Calculated properties

| compound | system | theory | remark | net s spin on the atom (in its PAW sphere) [electrons] | net p spin on the atom (in its PAW sphere) [electrons] | net d spin on the atom (in its PAW sphere) [electrons] |
|---|---|---|---|---|---|---|
| a-InGaZnO₄ (low density, 5.24 g/cc) | In atom (neighbours O at 2.06, 2.08, 2.09, 2.17 and 2.28 Å; nearest metal Zn at 3.12 Å; 6.07 Å from the defect) at an O vacancy holding one H (charge 0; as H on metal; the missing O was bonded to 2 In and 1 Ga; nearest metals Ga at 1.9 Å, In at 2.3 Å, In at 2.4 Å, In at 2.9 Å and Ga at 3.2 Å) | r²SCAN | a learned potential made the glass; this form is never the stable one in HSE06 | 0.004 | 0.001 | 0.000 |